Simulation summary

La₄RhGa₁₂ [Im-3m, No. 229] was studied in DFT-r2SCAN, where its CIELAB lightness L* equals 85, its redness (a*) equals -2, its b* value equals 2 and its CIELAB chroma C* equals 3. Within r2SCAN+rVV10, CsAgNpSe₃ [Cmcm, No. 63] is found to have a centre of gravity of the occupied Np 5f states with respect to the top of the valence band of -0.83 eV, an electron occupation of the 4p subshell per selenium atom of 4.6 and a centre of gravity of the occupied Se 4p states with respect to the top of the valence band of -2.02 eV. Within DFT-r2SCAN, Ti₇NbN₈ [Fm-3m, No. 225] is found to have a reflectance dip wavelength of 410 nm and a reflectivity at the dip of 11 %. Ni₅Ge [Cmmm, No. 65] was studied in DFT-r2SCAN, where its width of the hyperbolic region equals 0.00 eV and its average interband ε₂ between 800 and 2500 nm equals 56. Within r2SCAN+rVV10, Y₆AgSe₄ [Cmcm, No. 63] is found to have an E_form of -1.56 eV/atom. ordered CaHf₀.₅Zr₀.₅P₂ [P2/m, No. 10] was studied in DFT-r2SCAN, where its E_form equals -1.47 eV/atom. Within DFT-r2SCAN, EuGe2 [Cmmm] is found to have an ε″ (interband, 0.5 eV) of 47, an ε″ (interband, 0.75 eV) of 67, an ε″ (interband, 1 eV) of 47, an ε″ (interband, 1.25 eV) of 34, an ε″ (interband, 1.5 eV) of 30 and an ε″ (interband, 2 eV) of 15. Within DFT-r2SCAN, Hf₃Ni₈Cu [R3m, No. 160] is found to have a real permittivity ε′ at 633 nm of -9.0 and an absorptive part ε_2 of the complex permittivity for 633 nm light of 25. SrNi₂Sb₂ [P4/nmm, No. 129] was studied in DFT-r2SCAN, where its CIELAB lightness L* equals 68, its redness (a*) equals 5, its b* value equals 8 and its CIELAB chroma C* equals 9. LiTlNpS3 [Cmcm] was studied in DFT-HSE06, where its theoretical bandgap energy equals 2.00 eV. Within DFT-r2SCAN, La₈IrIn₃ [P6₃mc, No. 186] is found to have a bulk modulus of 40 GPa. Zr₂Ta₃Si₄ [P2₁/c, No. 14] was studied in DFT-r2SCAN, where its E_form equals -0.86 eV/atom. Sc₂Rh₃In₂ [R-3m, No. 166] was studied in DFT-r2SCAN, where its bulk modulus equals 127 GPa. SrMgPd [Pnma, No. 62] was studied in DFT-r2SCAN, where its rigidity modulus equals 20.7 GPa, its Young modulus equals 53.8 GPa, its Poisson's ratio (μ) equals 0.30, its mass density equals 4.84 g/cm³, its hydrostatic bulk modulus equals 44.4 GPa and its A_U equals 0.68. Within DFT-r2SCAN, CsLiSeO₄ [P31c, No. 159] is found to have an E_form of -1.56 eV/atom. AgSn₂Bi [P4/mmm, No. 123] was studied in r2SCAN+rVV10, where its unscreened Drude plasma frequency ħω_p equals 8.31 eV, its minimum unscreened plasma energy over polarizations equals 6.90 eV, its lowest-energy plasmon equals 12.69 eV, its −Re(ε)/Im(ε) at a wavelength of 633 nm equals 1.1, its solar absorptance α_s (opaque) equals 18 % and its luminous transmittance of a 10 nm thick film equals 14 %. CsNaHgTe₂ [I-4m2, No. 119] was studied in r2SCAN+rVV10, where its mean Cs Bader volume equals 40.3 Å3, its mean Na Bader volume equals 9.3 Å3, its mean Hg Bader volume equals 31.0 Å3 and its mean Te Bader volume equals 47.9 Å3. ScCuSi [Pnma, No. 62] was studied in DFT-r2SCAN (remark: metallic, and in good metals electrons carry most of the heat), where its Wiedemann–Franz electronic thermal conductivity at room temperature equals 15 W/(m K), its bulk-to-shear modulus ratio equals 1.77, its longitudinal sound velocity equals 6.60 km/s, its transverse wave speed c_T equals 3.75 km/s, its average sound velocity equals 4.17 km/s, its Θ_D equals 497 K and its minimum lattice thermal conductivity equals 1.3 W/(m K). Within DFT-r2SCAN, La₅Sn₂Ge₂ [Cmce, No. 64] is found to have a mean La Bader volume of 25.8 Å3, a mean Sn Bader volume of 43.6 Å3 and a mean Ge Bader volume of 33.5 Å3. Tl2RhCl6 [R-3] was studied in DFT-r2SCAN, where its mean Rh spin moment together with the spin it induces in its surroundings equals 0.83 Bohr magnetons. Within DFT-r2SCAN, Sr₂Pd₃Sb₂As [Immm, No. 71] is found to have a density of states at the Fermi level with spin-orbit coupling of 0.29 per eV per atom. Within DFT-r2SCAN, Lu₃Ru₂Pd [P4/mmm, No. 123] is found to have a V_zz(Ru) of 2.22 ×10²¹ V/m², a η of the EFG at Ru of 0.00, a size of the Ru NMR quadrupolar coupling C_Q of 24.7 MHz, a highest Ru NQR frequency of 7.42 MHz, a V_zz(Pd) of -6.32 ×10²¹ V/m² and a η of the EFG at Pd of 0.00. TiNiAu [I4mm, No. 107] was studied in DFT-r2SCAN, where its size of the Ni NMR quadrupolar coupling C_Q equals 12.4 MHz and its highest Ni NQR frequency equals 6.22 MHz. CaMo₂B₆ [Immm, No. 71] was studied in DFT-r2SCAN, where its width of the hyperbolic region equals 0.00 eV and its average interband ε₂ between 800 and 2500 nm equals 27. Within DFT-r2SCAN, SrAuAl [P4/nmm, No. 129] is found to have an ω_p of 4.96 eV, a root-mean-square Fermi velocity of 6.69 ×10⁵ m/s, a ρ·λ of 14.1 ×10⁻¹⁶ Ω m², a minimum plasma energy ħω_p of 1.99 eV, a largest principal value of ω_p of 5.91 eV and a product of bulk resistivity and mean free path (ρ_0λ) along the optimal axis of 10.1 ×10⁻¹⁶ Ω m². Within DFT-r2SCAN, La₈ZnIn₂ [C2/m, No. 12] is found to have an absorption cross section per unit volume of a small sphere in water from 400 to 700 nm of 15 μm²/μm³ and an absorption cross section per unit volume of a small sphere in water from 700 to 1350 nm of 4.0 μm²/μm³. Ni₁₂B₅As [Immm, No. 71] was studied in DFT-r2SCAN, where its unscreened Drude plasma frequency ħω_p equals 3.04 eV, its minimum unscreened plasma energy over polarizations equals 2.71 eV, its lowest-energy plasmon equals 21.42 eV, its −Re(ε)/Im(ε) at a wavelength of 633 nm equals 0.32, its solar absorptance α_s (opaque) equals 37 % and its luminous transmittance of a 10 nm thick film equals 25 %. Cs₂KTl₃Cl₆ [C2/m, No. 12] was studied in r2SCAN+rVV10, where its theoretical bandgap energy equals 3.87 eV. Cs6HgS4 [P63mc] was studied in r2SCAN+rVV10, where its theoretical smallest valence-to-conduction band separation at the same k-point equals 2.03 eV and its theoretical band gap including spin-orbit coupling equals 1.97 eV. Within DFT-r2SCAN, HfCoRhZn [F-43m, No. 216] is found to have a magnetization M of 0.00 Bohr magnetons per atom. MnAu3Zn4 [C2/m] was studied in DFT-r2SCAN, where its magnetization M equals 0.00 Bohr magnetons per atom. CsTlAg₂Br₆ [R3, No. 146] was studied in r2SCAN with spin–orbit coupling, where its valence-band spin splitting Δ_v equals 61 meV, its conduction-band spin splitting Δ_c equals 0.00 meV and its SOC-induced spin-splitting parameter α (conduction band) equals 0.12 eV Å.